Calculated properties

Within PBE0-D3(BJ) on r2SCAN+rVV10 geometries, one CO molecule in amorphous SiBCN with 8% H (modelled as Si28B24N54C8H10) (at one cell's lowest site, centred 3.12 Å from the nearest atom of the undisturbed glass, closest contact C to H 2.69 Å) (remark: not checked against measurements; the glass is a bond-switching model; for the intact gas, which may also react with the glass) is found to have a solution energy E_sol (gas-phase reference, negative = bound) of -0.45 eV.
Within transition-state theory on r2SCAN+rVV10, (1-ethyl-1,4-cyclohexadiene)(ethylbenzene)ruthenium adsorbed on a full inhibitor layer of 3-hexyne (bound by hexyne → C6H9* + ½ H2; 3.2 per nm²), less one molecule per cell, on bare Ru(0001) (1.57 nm² cell) (remark: not checked against measurements; with estimated vibrations) is found to have a log10 of the rate coefficient for molecular desorption in s⁻¹ at 150 °C of 12.2.
Within HSE06 hybrid DFT, C on O's site in a stack of orthorhombic Hf0.5Zr0.5O2 between W(001) electrodes (in the electrode's outer plane at interface 1, at a site bonded to 2 Hf + 1 W, 7.5×10¹³ per cm²) (remark: one site in one model; the defect moves or rebonds away from this site; not checked against measurements) is found to have a defect formation energy with EF fixed at the electrode's Fermi level and graphite and O2 molecules as reservoirs of 3.67 eV.
Within scalar-relativistic r2SCAN, an isolated Li⁰–Fe⁰ atom pair (unrestricted formalism, lowest electronic state obtained) is found to have a 2M_S at R = 0.7 Å of 1, a 2M_S at R = 0.8 Å of 1, a 2M_S at R = 0.9 Å of 1, a 2M_S at R = 1 Å of 1, a 2M_S at R = 1.1 Å of 3 and a 2M_S at R = 1.2 Å of 3.
Within r2SCAN meta-GGA, an O atom (bonded to 1 In, 1 Ga and 1 Zn; 2.99 Å from the defect) at interstitial H (charge -1; as a hydroxyl; nearest metals Zn at 2.5 Å, Zn at 2.6 Å, Zn at 2.6 Å, In at 2.9 Å and In at 2.9 Å) in non-crystalline In–Ga–Zn oxide with [In]:[Ga]:[Zn] = 5:1:3 (remark: such values missed their lab check; a learned potential made the glass; metals trap two of the electrons, and in HSE06 such forms are almost never as stable as charge +1; includes a lasting rearrangement of the glass) is found to have a C_Q(¹⁷O) of 4.62 MHz and an asymmetry parameter η of the electric field gradient tensor of 0.48.
an isolated K⁰–Ge⁰ atom pair (lowest electronic state found, relative to the separated-atom limit) was studied in scalar-relativistic Hartree-Fock (remark: not checked against measurements), where its E_int at R = 0.5 Å equals 1160.9 eV, its E_int at R = 0.6 Å equals 629.2 eV, its E_int at R = 0.7 Å equals 373.7 eV, its E_int at R = 0.8 Å equals 239.7 eV, its E_int at R = 0.9 Å equals 161.1 eV and its E_int at R = 1 Å equals 109.7 eV.
gaseous Ta(NtBu)(NMe2)2 (name: (tert-butylimido)bis(dimethylamido)tantalum) was studied in ωB97M-V without VV10//ωB97X-D3(BJ) (remark: not checked against measurements), where its static isotropic electronic polarizability α_iso equals 26.9 Å3.
Within optB88-vdW//rev-vdW-DF2, the reaction ZrCl* + H* → Zr* + HCl* on Si-terminated ZrSi2(021) (axes c < a < b) (remark: the same calculation in rev-vdW-DF2 missed its lab check; probably too high; no saddle, and the path may rise further; the top lies below the separated reactants or products) is found to have a barrier along the proposed path, relative to the separately adsorbed reactants of 2.63 eV.
Within RPBE, a Si dangling bond (backed by three O) near the interface of SiO2 on Si(001) (model 2) (2.6 Å into the amorphous SiO2 from interface 1, total charge 0, reaction: Si• + H2 → Si-H + H) (remark: one path at one site in one model; the reactants have a lower arrangement; the products have a lower arrangement; the same calculation in HSE06 missed its lab check) is found to have a reaction energy (negative = exothermic) of 0.28 eV.
Within r2SCAN + SOC + Boltzmann transport with a constant relaxation time, Y3Ni6Al2 (space group #229) (relaxed using the r2SCAN functional) (remark: the same calculation in r2SCAN missed its lab check on Hall coefficients for a constant mean free path; the mean Hall coefficient's sign depends on the scattering that is assumed) is found to have an initial slope dρ_H/dB of the ordinary Hall resistivity at 295 K (negative if electron-like) of -0.673 ×10⁻¹⁰ m³/C.
Within scalar-relativistic r2SCAN, an isolated Fe⁰–W⁰ atom pair (lowest-energy electronic solution found, interaction potential in units of the bare nucleus–nucleus Coulomb energy) (remark: not checked against measurements; lacks spin-orbit coupling, which matters here) is found to have a screening function at r = 1.6 Å of 8.61e-05, a screening function at r = 1.8 Å of -7.3e-05 and a screening function at r = 2 Å of -0.000131.
An O atom (bonded to 3 Ga; 2.59 Å from the defect) at an O vacancy holding two H (charge +2; as one H on metal and a hydroxyl; the missing O was bonded to 2 Ga and 1 Zn; nearest metals Ga at 1.9 Å, Ga at 2.0 Å, Zn at 2.9 Å, Ga at 3.3 Å and Ga at 3.3 Å) in non-crystalline In–Ga–Zn oxide with [In]:[Ga]:[Zn] = 1:3:2 was studied in LAK on r2SCAN geometries (remark: such values missed their lab check; a learned potential made the glass), where its C_Q(¹⁷O) equals 4.69 MHz.
Within transition-state theory on ωB97M-V//r2SCAN+rVV10, Mo(CO)6 adsorbed on a full inhibitor layer of benzotriazole (bound by benzotriazole + OH* → C6H4N3* + H2O; 2.1 per nm²), less one molecule per cell, on non-crystalline SiO2 with 4.1 surface OH groups per square nanometer (A = 1.45 nm² per cell) (remark: not checked against measurements; one patch of a glass that a learned potential made; the reference layer relaxed to a lower form; the slab has a lower form; with estimated vibrations) is found to have an Arrhenius desorption activation energy of the intact molecule at 250 °C of 0.52 eV, a log10 of the rate coefficient for molecular desorption in s⁻¹ at 150 °C of 10.2, a log10 of the rate coefficient for molecular desorption in s⁻¹ at 250 °C of 11.4 and a log10 of the rate coefficient for molecular desorption in s⁻¹ at 350 °C of 12.2.
Ti on the Al sublattice at the Σ5 (210)[001] symmetric tilt GB of Cu3Au-type Al3Sc (Al substitutional site, 1.9 Å off the boundary plane, 1 solute/1.12 nm²) was studied in r2SCAN meta-GGA (remark: not checked against measurements), where its E_seg relative to a substitutional site in bulk Al3Sc (negative if bound) equals -0.51 eV.
Within PBE0-D3(BJ)//ωB97X-D3(BJ), the gas-phase dissociative ionization e⁻ + TaCl4 → TaCl3 + Cl⁺ + 2 e⁻ (remark: not checked against measurements; a ground state's spin is unsure) is found to have a thermodynamic threshold (T = 0 K) of 17.38 eV.
The removal of one surface atom as H2O(g) on rearranged form of bare β-Ga2O3(010), after adsorbing 5.1 HCl per nm² (1.37 nm² cell) was studied in HSE06//r2SCAN+rVV10 (remark: not checked against measurements; a rebuilt layer, which a real surface needn't reach; an upper bound), where its lowest-energy removal cost among the sites examined, any ligands taken off the surface equals 2.06 eV.
Within r2SCAN on HSE06 geometries, a substitutional Ti impurity at the Si site (TiSi) in beta-Si3N4 (space group #176) (charge -1, spin 1/2, about Cs symmetry, nucleus: Si with 4 N at 1.67 to 1.76 Å, 2.97 Å from the atom with the most spin) is found to have a N↑ − N↓ in the atom's Voronoi cell of 0.007 electrons.
As on In's site in wurtzite InN (space group P63mc) (charge +2, no free-carrier scattering, 1e20 defects/cm³) was studied in PBEsol (partly with r2SCAN force constants) + T-matrix and Boltzmann transport (remark: the same calculation in r2SCAN missed its lab check on dopants that give free carriers; the defect's scattering is probably a little low; the host's gap nearly or wholly closes in this functional), where its κ_lat perpendicular to c at 300 K equals 60.3 W/mK and its κph(300 K) along c equals 62.9 W/mK.
Within DLPNO-CCSD(T)/CBS//B3LYP-D4 plus ωB97M-V/SMD solvation, the aqueous-phase reaction of HO2⁻ with the silicon cluster model Si(OH)3-SiH3 that breaks the Si–Si bond but not the O–O bond (3 additional explicit H₂O, etchant at 1 mol L⁻¹, associative reaction path) (remark: this method missed its lab check) is found to have a Gibbs free energy of association of the separated reactants into the reactant complex at 25 °C of -16.4 kJ mol⁻¹, a Gibbs free energy of the first transition state (Si-O bond formation) relative to the separated reactants at 25 °C of 20.4 kJ mol⁻¹, a G(first intermediate, adduct) − G(separated reactants) at 25 °C of 0.6 kJ mol⁻¹, a free energy of the Si–Si cleavage transition state TS2 at 25 °C relative to the reactants at infinite separation of 33.1 kJ mol⁻¹, a G_rel of intermediate 2 after bond scission and attachment of a new group to the center (25 °C, reference: separated reactants) of 0.9 kJ mol⁻¹ and a G(TS3, H transfer) − G(isolated reactants) at 25 °C of 5.4 kJ mol⁻¹.
Within HSE06 hybrid DFT, F on O's site in a stack of monoclinic HfO2(010) between TiN(001) electrodes with 7.5 more O per nm² (1.6 Å from the electrode's outer plane at interface 1, at a site bonded to 1 Hf + 1 Ti, 9.4×10¹³ per cm²) (remark: one site in one model; only its sign was checked against measurements) is found to have a change in the barrier to electrons at the gate electrode (positive when the effective work function goes up) of -0.09 eV.
the bond scission of adsorbed NH2N that gives NHN* and H* on copper (111) was studied in harmonic transition-state theory on r2SCAN+rVV10//rev-vdW-DF2 (remark: the same calculation in rev-vdW-DF2 missed its lab check on barriers), where its base-10 logarithm of the forward reaction rate constant in s⁻¹ at 200 °C equals 1.3, its base-10 logarithm of the forward reaction rate constant in s⁻¹ at 300 °C equals 3.3, its base-10 logarithm of the forward reaction rate constant in s⁻¹ at 400 °C equals 4.7 and its log10 of the reverse reaction rate per site in s⁻¹ at unit coverages and 300 °C equals 5.8.
Within r2SCAN+rVV10, TaCl5 adsorbed on a full inhibitor layer of butanethiol (bound by BuSH → C4H9S* + ½ H2; 5.9 per nm²), less one molecule per cell, on clean molybdenum (110) surface (A = 1.54 nm² per cell) (remark: the adsorbed precursor is ionized, so this holds only at about one per cell) is found to have a nearest-neighbor distance from the molecule's Ta to inhibitor H of 2.68 Å, a h(Ta) of the precursor above the uppermost heavy atom of the unperturbed layer of 2.6 Å and a net molecular charge in the adsorbed state (Bader partitioning) of -0.44 e.
gaseous InHEt2 (name: diethylhydridoindium) was studied in ωB97M-V//ωB97X-D3(BJ), where its In 5p character of the excess-electron orbital in the relaxed anion equals 62 %, its In 5s character of the excess-electron orbital in the relaxed anion equals 16 %, its C 2p character of the excess-electron orbital in the relaxed anion equals 7 %, its H 1s character of the excess-electron orbital in the relaxed anion equals 7 %, its fraction of the relaxed anion's excess-electron orbital outside the occupied free-atom shells equals 6 % and its root-mean-square radius of the excess electron's orbital at the optimized anion geometry equals 2.2 Å.
O vacancy with added Cl near the amorphous Al2O3/amorphous InGaZnO4 interface (0.6 Å deep in a-Al2O3, measured from interface 1) was studied in HISS (remark: one site in one model; a lower structure may be missing; not checked against measurements), where its energy required to remove the Cl atom to a free atom, with the Fermi level at the VBM of amorphous InGaZnO4 equals -1.19 eV, its Cl binding energy with EF at midgap of a-InGaZnO4 (free-atom reference, positive = bound) equals 0.59 eV and its energy gain on capture of a free Cl atom (positive if bound), Fermi level at the a-InGaZnO4 conduction band minimum equals 2.37 eV.